Computed values

Crystal; Space group; System; Theory; Remark; Result
ZrCaLi₂As₄; P4mm, no. 99; (110) plane strained biaxially by +0.75%; LAK; -; volume 19.8 Å³/atom
potassium nickel trichloride; Pm3̄m, no. 221; constrained to the KHgCl₃ lattice; LAK; -; net moment 0.41 μB/atom
AgMn₂Hf₃; P4/mmm, no. 123; external pressure of 10 GPa; PBEsol; -; density of states within about 0.2 eV of the Fermi level 0.763 states/eV per atom
NbSe; P63/mmc; -; PET-OMAD-S (machine-learned potential); -; bulk modulus 159 GPa
SnNi₂Co₂U; Imm2, no. 44; (100) plane strained biaxially by +3.6%; HSE06; -; calculated band gap 0.00 eV
AuAgRh₈; P2/m, no. 10; -; PET-OMat-S (machine-learned potential); -; energy of formation 0.08 eV/atom
AuV; P4/mmm, no. 123; [001] axis strained by +3%, remaining dimensions unchanged; SevenNet-l3i5 (machine-learned potential); -; "energy relative to the unstrained cell 10.74 meV/atom; uniaxial stress, positive in tension 7.050 GPa"
SnPd₅Mg; P4/mmm, no. 123; -; PET-OMat-S (machine-learned potential); -; bulk modulus 119 GPa
Co₃MnHf₂; R3̄m, no. 166; (0001) plane strained biaxially by -0.5%; r2SCAN; doubtful; volume 14.0 Å³/atom
Ti8Fe3Ag; P4/mmm; -; PBEsol; -; "elastic constant C33 215.9 GPa; elastic constant C44 65.98 GPa; Poisson's ratio (Hill average) 0.306; longitudinal speed of sound in a polycrystal 6.174 km/s; transverse speed of sound in a polycrystal 3.263 km/s; elastic Debye temperature 446.3 K"
p-chloranil (C₆Cl₄O₂); -; (001) plane strained biaxially by -0.75%; LDA; -; calculated smallest direct gap 1.429 eV
W₂TaS₆; Cm, no. 8; -; r2SCAN+D3(BJ); -; energy of formation -1.07 eV/atom
BaLa2PbO6; R-3; -; r2SCAN; -; volume 17.9 Å³/atom
CuSrTeO₆; P312, no. 149; -; BEEF-vdW; -; volume 14.3 Å³/atom
InSc₂Se; R3̄m, no. 166; uniaxial [112̄0] strain of +1.5%; r2SCAN; -; calculated band gap 0.00 eV
Ni3Cu5; P4mm; -; vdW-DF-cx; -; density of states within about 0.2 eV of the Fermi level 0.922 states/eV per atom